Calculated properties

r2SCAN run on CdTe (space group F-43m), (110) equi-biaxial tensile straining with free Poisson relaxation perpendicular to the plane finished: ε_zz at ε_xx = ε_yy = 0.8% = -0.7 %, ε_zz at ε_xx = ε_yy = 2% = -1.7 %, ε_zz at ε_xx = ε_yy = 4% = -3.2 %, ε_zz at ε_xx = ε_yy = 6% = -4.4 %, ε_zz at ε_xx = ε_yy = 8% = -5.4 %, ε_zz at ε_xx = ε_yy = 10% = -6.2 %
r2SCAN run on MgAl2O4 (space group Fd-3m), spinel structure, in shear on (111) along [11-2], other stresses relaxed (remark: past the first instability in r2SCAN) finished: relative change in shear-plane spacing at 52.5% shear strain = 2.3 %
r2SCAN run on InP (space group P63mc), wurtzite, (10-10)[-12-10] shear, all other stress components relaxed finished: relative change in shear-plane spacing at 21% shear strain = 2.7 %, relative change in shear-plane spacing at 24.5% shear strain = 3.3 %, relative change in shear-plane spacing at 28% shear strain = 3.8 %, relative change in shear-plane spacing at 31.5% shear strain = 4.3 %, relative change in shear-plane spacing at 35% shear strain = 4.5 %
r2SCAN run on InAs (space group F-43m), under (110)[1-10] shear, all other stress components relaxed finished: relative change in shear-plane spacing at 42% shear strain = -9.3 %, relative change in shear-plane spacing at 45.5% shear strain = -10.7 %, relative change in shear-plane spacing at 49% shear strain = -12.0 %, relative change in shear-plane spacing at 52.5% shear strain = -13.4 %
r2SCAN run on TiO2 (space group P42/mnm), rutile-type, (010)[001] shear, all other stress components relaxed (remark: past the first instability in r2SCAN) finished: relative change in shear-plane spacing at 3.5% shear strain = 0.1 %, relative change in shear-plane spacing at 7% shear strain = 0.4 %, relative change in shear-plane spacing at 10.5% shear strain = 0.7 %, relative change in shear-plane spacing at 14% shear strain = 1.3 %, relative change in shear-plane spacing at 17.5% shear strain = 1.9 %, relative change in shear-plane spacing at 21% shear strain = 2.7 %
r2SCAN run on BAs (space group F-43m), relaxed (111)[11-2] shear, constant hydrostatic P = 4 GPa, stress and strain measured from the pressurized state finished: relative change in shear-plane spacing at 21% shear strain = 0.8 %, relative change in shear-plane spacing at 24.5% shear strain = 0.9 %, relative change in shear-plane spacing at 28% shear strain = 0.9 %, relative change in shear-plane spacing at 31.5% shear strain = 0.9 %, relative change in shear-plane spacing at 35% shear strain = 0.9 %, relative change in shear-plane spacing at 38.5% shear strain = 0.9 %
r2SCAN run on TaC (space group Fm-3m), under (111)[11-2] shear, all other stress components relaxed (remark: past the first instability in r2SCAN) finished: relative change in shear-plane spacing at 14% shear strain = 1.9 %, relative change in shear-plane spacing at 17.5% shear strain = 2.9 %, relative change in shear-plane spacing at 21% shear strain = 4.2 %, relative change in shear-plane spacing at 24.5% shear strain = 5.4 %, relative change in shear-plane spacing at 28% shear strain = 6.8 %, relative change in shear-plane spacing at 31.5% shear strain = 8.7 %
r2SCAN run on GaP (space group F-43m), under (111)[1-10] shear, all other stress components relaxed finished: relative change in shear-plane spacing at 21% shear strain = 0.4 %, relative change in shear-plane spacing at 24.5% shear strain = 0.3 %, relative change in shear-plane spacing at 28% shear strain = 0.2 %, relative change in shear-plane spacing at 31.5% shear strain = -0.1 %, relative change in shear-plane spacing at 35% shear strain = -0.5 %, relative change in shear-plane spacing at 38.5% shear strain = -0.8 %
PBEsol run on Co (space group P63/mmc), relaxed shear on the (0001) plane in the [1-100] direction at a fixed hydrostatic pressure of −2 GPa, stress and strain measured from equilibrium at that pressure finished: relative change in shear-plane spacing at 1.4% shear strain = 0.0 %, relative change in shear-plane spacing at 3.5% shear strain = 0.1 %, relative change in shear-plane spacing at 7% shear strain = 0.3 %, relative change in shear-plane spacing at 8.8% shear strain = 0.5 %, relative change in shear-plane spacing at 9.3% shear strain = 0.5 %, relative change in shear-plane spacing at 10.5% shear strain = 0.6 %
r2SCAN run on Cu6Sn5 (space group C2/c), η′-phase structure, axes b < c < a, β = 98°, in shear on (100) along [010], other stresses relaxed finished: relative change in shear-plane spacing at 19% shear strain = 1.9 %, relative change in shear-plane spacing at 21% shear strain = 2.4 %, relative change in shear-plane spacing at 24.5% shear strain = 4.8 %
r2SCAN run on PtAl2 (space group Fm-3m), CaF2-type, under pure shear stress on (111) along [11-2] finished: relative change in shear-plane spacing at 1.4% shear strain = 0.0 %, relative change in shear-plane spacing at 3.5% shear strain = -0.1 %, relative change in shear-plane spacing at 7% shear strain = -0.5 %, relative change in shear-plane spacing at 10.5% shear strain = -1.0 %, relative change in shear-plane spacing at 14% shear strain = -2.1 %
r2SCAN run on MoP (space group P-6m2), WC-type crystal, [2-1-10] shear loading on (0001), cell otherwise free to relax finished: relative change in shear-plane spacing at 1.4% shear strain = 0.0 %, relative change in shear-plane spacing at 3.5% shear strain = 0.1 %, relative change in shear-plane spacing at 7% shear strain = 0.3 %, relative change in shear-plane spacing at 10.5% shear strain = 0.6 %, relative change in shear-plane spacing at 14% shear strain = 1.1 %, relative change in shear-plane spacing at 17.5% shear strain = 1.6 %
r2SCAN run on PtSi (space group Pnma), MnP-type structure, axes b < a < c, in shear on (010) along [001], other stresses relaxed (remark: in r2SCAN the structure is unstable, or nearly so, even before it's strained) finished: relative change in shear-plane spacing at 1.4% shear strain = 0.0 %, relative change in shear-plane spacing at 3.5% shear strain = 0.2 %, relative change in shear-plane spacing at 7% shear strain = 0.9 %, relative change in shear-plane spacing at 10.5% shear strain = 2.1 %, relative change in shear-plane spacing at 14% shear strain = 3.9 %, relative change in shear-plane spacing at 17.5% shear strain = 6.0 %
r2SCAN run on AuSn (space group P63/mmc), NiAs-type crystal, [2-1-10] shear loading on (0001), cell otherwise free to relax (remark: past the first instability in r2SCAN) finished: relative change in shear-plane spacing at 17.5% shear strain = 1.6 %, relative change in shear-plane spacing at 21% shear strain = 2.8 %, relative change in shear-plane spacing at 22.4% shear strain = 3.4 %, relative change in shear-plane spacing at 24.5% shear strain = 4.7 %, relative change in shear-plane spacing at 28% shear strain = 10.8 %